Simulation summary

DFT (PBEsol) gives rhombohedral CoOs5 in R32, rhombohedral a resistivity times mean free path, ρλ (along c) of 4.985 10⁻¹⁶ Ω m² and an energy of mixing from Os and Co in the P63/mmc structure of 53.69 meV/atom.
DFT (PBEsol) predicts that rhombohedral Be5Cd in R32, rhombohedral has a resistivity times mean free path, ρλ (along c) of 30.87 10⁻¹⁶ Ω m².
DFT (PBEsol) predicts that rhombohedral TiRu in R-3m, rhombohedral has a resistivity times mean free path, ρλ (along c) of 14.55 10⁻¹⁶ Ω m².
SCAN gives tetragonal AlIn in P4/mmm, tetragonal a resistivity times mean free path, ρλ (along c) of 5.346 10⁻¹⁶ Ω m².
DFT (PBE) gives hexagonal titanium diboride a resistivity times mean free path, ρλ (along c) of 26.78 10⁻¹⁶ Ω m².
DFT (PBEsol) gives Na in R-3m a resistivity times mean free path, ρλ (along c) of 13.95 10⁻¹⁶ Ω m².
DFT (PBEsol) predicts that MgCd5 in P-62m has a resistivity times mean free path, ρλ (along c) of 11.19 10⁻¹⁶ Ω m² and an energy of mixing from Cd and Mg in the P63/mmc structure of -50.13 meV/atom.
DFT (PBEsol) gives tetragonal tantalum carbide in I4/mmm, tetragonal a resistivity times mean free path, ρλ (along c) of 7.012 10⁻¹⁶ Ω m².